Compound  Space group  Case  Functional  Result  expt.
tetragonal Ga$_2$BeSi$_2$O$_8$  I4$_1$/acd, no. 142  -  r2SCAN  volume per atom 9.2 A^3/atom  -
monoclinic AuPt$_4$IrNi$_{26}$Ge$_{30}$BSb  Pm, no. 6  -  r2SCAN  volume per atom 13.9 A^3/atom  -
monoclinic In$_4$Rh$_5$Ca  C2/m, no. 12  -  PBEsol  formation energy per atom -0.47 eV/atom  -
rhombohedral BiSb  R3m, no. 160  -  r2SCAN+rVV10  theoretical density 8.28 g cm⁻³; signed distance to the hull of all other phases (positive above) -8 meV per atom; cohesive energy per atom 2.69 eV/atom; DOS(E$_F$) 0.02 per eV per atom  BiSb (R-3m): density 8.392 g/cm³ (284.15 K, specific gravity of Bi-Sb alloy)
monoclinic SnRh$_2$Te  P2$_1$/c, no. 14  -  r2SCAN+rVV10  formation energy per atom -0.44 eV/atom  -
BaRh2Zn2  I4/mmm  -  r2SCAN  G-modulus 32 GPa; elastic modulus (E) 86 GPa  -
Zr3Co39Ga38  P4/m  (001) surface  r2SCAN  surface energy per unit area 1.78 J m⁻²  -
tetragonal Hg$_4$Ti$_2$Hf  I4/mmm, no. 139  -  r2SCAN  formation energy per atom -0.07 eV/atom  -
triclinic CuP$_3$O$_8$  P-1, no. 2  -  HSE06  calculated VBM–CBM gap 3.33 eV  -
FeCoSb  F-43m  compare: mixture  PBEsol against the same mixture relaxed again  ΔE vs. competing-phase mixture (PBEsol) 107 meV per atom  -
trigonal Sc$_{18}$Sb$_4$N$_{17}$  P-3m1, no. 164  -  r2SCAN+rVV10  volume per atom 13.3 A^3/atom  -
A15 PtTi$_3$  -  double counting: fixed, kelvin: 600  r2SCAN+DMFT at 600 K with a fixed double counting  relative DMFT spectral weight of the magnetic ions at the poorer gap edge (taken as 0 for no gap or a gap set by a wide band) 0.00 %  -
orthorhombic Cs$_2$Te$_2$  Pbam, no. 55  -  G0W0@r2SCAN (with r2SCAN's spin-orbit coupling added)  calculated E$_g$^dir (G0W0+SOC) 2.56 eV; calculated E$_g$,dir − E$_g$ (G0W0+SOC) 0.07 eV  -
KVO3  Pbcm  interstitial H  the study of a defect (r2SCAN, against HSE06's band edges)  defect formation energy (DFE) with E$_F$ at the center of the band gap, under defect-favoring growth conditions 0.09 eV  -
Ni6Au3Ga2  P-1  -  r2SCAN  calculated VBM–CBM gap 0.00 eV  -
tetragonal Al$_2$TiGe  I4/mmm, no. 139  -  r2SCAN  formation energy per atom -0.38 eV/atom  -
normal spinel Ga$_2$MgO$_4$ (310) surface  -  -  r2SCAN  surface energy per unit area 1.60 J m⁻²  -
orthorhombic AlFe$_6$TaTi$_2$Si$_2$  Immm, no. 71  -  r2SCAN+rVV10  volume per atom 11.7 A^3/atom  -
Sr16UW7O40  P1  -  r2SCANh  theoretical density 6.59 g cm⁻³; signed distance to the hull of all other phases (positive above) 17 meV per atom  -
tetragonal YNaCs$_2$H$_3$F$_3$  P4/mmm, no. 123  -  r2SCAN  bulk modulus K 27 GPa  -
trigonal Ta$_{14}$CsSi$_{14}$N$_{35}$  P-3, no. 147  -  r2SCAN  total magnetic moment per atom 0.00 μB per atom  -
Li6Ca2PbO6  R-3  -  r2SCAN  volume per atom 11.1 A^3/atom  -
hexagonal Mo$_2$N$_3$  P6$_3$22, no. 182  -  r2SCAN  total magnetic moment per atom 0.00 μB per atom  -
orthorhombic Y$_2$Cs$_2$OF$_6$  Immm, no. 71  -  HSE06  total magnetic moment per atom 0.00 μB per atom  -
NaInO2  R-3m  -  r2SCAN+rVV10  calculated direct band gap 2.78 eV  band gap 3.9 eV (powder)
LuMg2  Cmcm  -  r2SCAN  G-modulus 27 GPa; elastic modulus (E) 68 GPa  -
monoclinic Pb$_5$Hg$_7$Ag$_2$Nb$_2$S$_4$  Pm, no. 6  -  r2SCAN  volume per atom 24.8 A^3/atom  -
tetragonal ordered Cd$_{0.5}$Zn$_{0.5}$In$_2$Se$_2$S$_2$  P-4, no. 81  -  r2SCAN+rVV10  total magnetic moment per atom 0.00 μB per atom  -
tetragonal Ga$_2$Ni$_{12}$CoSb  I4/mmm, no. 139  double counting: fixed, kelvin: 600  r2SCAN+DMFT at 600 K with a fixed double counting  relative DMFT spectral weight of the magnetic ions at the poorer gap edge (taken as 0 for no gap or a gap set by a wide band) 0.00 %  -
W3TeS5  Cmc21  -  an optimally tuned hybrid with spin-orbit coupling  calculated VBM–CBM gap 1.29 eV  -
monoclinic Sn$_3$Al$_2$Ir$_3$Os$_3$Ta$_5$Li$_2$ (001) surface  C2, no. 5  -  r2SCAN  surface energy per unit area 2.29 J m⁻²  -
monoclinic VTiTe$_4$  P2/m, no. 10  -  r2SCAN+D4  theoretical density 6.28 g cm⁻³; signed distance to the hull of all other phases (positive above) 47 meV per atom; DOS(E$_F$) 0.39 per eV per atom  -